DFT results

Calculations on Be3 N2 (space group P63/mmc, #194) (temperature: 300, grain: 20) with Boltzmann equation in PET-MAD, on a structure that the potential relaxed and DFT didn't yield an average lattice thermal conductivity at 300 K from the Boltzmann transport equation with a machine-learned potential of 19.41 W/mK, a maximum directional lattice thermal conductivity κ_lat at T = 300 K (BTE with MLIP force constants) of 20.94 W/mK, a lattice thermal conductivity along the least conductive direction at 300 K (BTE, machine-learned potential) of 18.65 W/mK, a max/min LTC anisotropy at 300 K (MLIP-BTE) of 1.12, a mean phonon thermal conductivity κ_ph at 300 K for isotopically pure material (Boltzmann transport, machine-learned force field) of 19.62 W/mK and a mean relative phonon linewidth at 300 K (BTE, machine-learning potential) of 2.90 %. Calculations on α-WSi2 with r2SCAN yield a lowest plasma energy ħω_p over all polarisations of 2.62 eV, a second-highest principal plasma energy divided by the highest of 0.89, a flat-surface solar absorptance of 57 %, a visible light transmittance of a film 10 nm thick of 26 %, a plasmonic quality factor −ε_1/ε_2 at 633 nm of 0.00 and a reflectivity R(λ = 633 nm) of 44 %. Calculations on K3 O14 V5 (space group P-1, #2) with r²SCAN+rVV10 yield a G of 10 GPa and a Young modulus of 26 GPa. Calculations on Ba1 C7 (space group Cmmm, #65) with r2SCAN yield an E_form of -0.1 eV per atom. Calculations on Th2Zn17-type Dy2Zn17 with r2SCAN yield a theoretical density of 8.15 g/cm³, an E_compound − E_competing phases of -23 meV per atom and a N(E_F) of 0.21 per eV per atom. With r²SCAN+rVV10, we obtain for As4 Bi1 Hg4 K8 Sb3 Sr4 (space group Pm, #6) a compression modulus of 27 GPa. Calculations on Rb6SrF8 (space group Fm-3m) with r2SCAN yield an atomic volume of 24 Å³/atom. With r2SCAN, we obtain for Co1 Re1 Sm1 (space group Cmcm, #63) a G of 44.2 GPa and a Young modulus of 120 GPa.